Computed values

AuInSb2 [P4mm] by LDA (remark: doubtful: it includes the strain energy of another functional's geometry) -> formation energy per atom 0.11 eV/atom
TiWS2Se2 [Cm] by SCAN+rVV10 (remark: doubtful: it includes the strain energy of another functional's geometry) -> formation energy per atom -0.92 eV/atom
BaPdZn3 [I4mm] by r2SCAN-L -> formation energy per atom -0.38 eV/atom
YNbO4 [P2_1/c] by GGA-PBEsol -> formation energy per atom -3.15 eV/atom
Ta9Sn2Pb [C2/m] by GGA-PBEsol -> formation energy per atom 0.08 eV/atom
NaReCl6 [R-3] by PET-OMat-S (machine-learned potential) -> formation energy per atom -1.10 eV/atom
TiMo3N4 [P-3m1] by GGA-PBEsol -> formation energy per atom -0.89 eV/atom
BaAuAl2Ge [I4mm] by SevenNet-0 (machine-learned potential) -> formation energy per atom -0.58 eV/atom
W3Ge [P4/mmm] by optPBE-vdW -> formation energy per atom 0.39 eV/atom
Ti3Ge [Pm-3n] by revTPSS (remark: doubtful: it includes the strain energy of another functional's geometry) -> formation energy per atom -0.50 eV/atom
WNb5 [C2/m] by PET-OMat-S (machine-learned potential) -> formation energy per atom 0.00 eV/atom
KAuO2 [Cmcm] by RPA@r2SCAN -> formation energy per atom -0.84 eV/atom